First-principles data

V_O + F near the interface of m-HfO2(001) on amorphous SiO2 (1.5 Å into the monoclinic HfO2 from interface 1) was studied in HSE (remark: one site in one model; a metastable level; this method missed its lab check), where its height of the +1/0 charge-state transition level above the valence band maximum of monoclinic HfO2 equals 5.14 eV and its height of the 0/-1 charge-state transition level above the valence band maximum of monoclinic HfO2 equals 4.70 eV.